DFT results

With r2SCAN+rVV10, we obtain for InPS₄ (I4̄) a volumetric mass density of 3.16 g/cm³, an energy relative to the most stable decomposition products of 1 meV atom⁻¹ and a cohesive energy Ec of 3.58 eV atom⁻¹. In experiments on InPS4 (I-4), the density is 3.177 g/cm³ (tetragonal, calculated from X-ray cell).
With r2SCAN meta-GGA, we obtain for CuZn₂AlS₄ (I4̄) a volumetric mass density of 3.83 g/cm³, an energy relative to the most stable decomposition products of 3 meV atom⁻¹ and a cohesive energy Ec of 3.74 eV atom⁻¹.
Calculations on TaNbN₂ (P6̄m2) with r2SCAN meta-GGA yield a volumetric mass density of 11.66 g/cm³, an energy relative to the most stable decomposition products of 23 meV atom⁻¹, a cohesive energy Ec of 7.32 eV atom⁻¹ and a D(EF) of 0.11 per eV per atom.
Calculations on Ga₄As₃N (P4̄3m) with r2SCAN meta-GGA yield a volumetric mass density of 5.54 g/cm³, an energy relative to the most stable decomposition products of 221 meV atom⁻¹, a cohesive energy Ec of 3.38 eV atom⁻¹ and a D(EF) of 0.05 per eV per atom.